First-principles data

crystal; space group; functional; density [g/cm³]; energy above competing phases [meV/atom]; cohesive energy [eV/atom]
CaO6SbTa; No. 33; r2SCAN; 6.53; 11; 5.96